Task: estimate the r2SCAN result for GaAlNAs (P3m1).
Answer: calculated density 4.662 g cm⁻³, mean nearest-neighbour (NN) spacing 2.058 angstrom, unit-cell parameter a 3.583 angstrom, length of lattice vector c 5.948 angstrom and ⟨dNN⟩ (As site, 4-fold coordination) 2.362 angstrom